Calculations on a-InGaZnO4 (cooled at 270 K/ps) with interstitial H (168-atom supercell, sample 2) with HSE06 (relaxed in HSE06) (remark: a learned potential made the glass; the activation energy is too high, to judge by measurements) yield a long-range E_m from the lowest-energy site in the +1 charge state of 1.51 eV.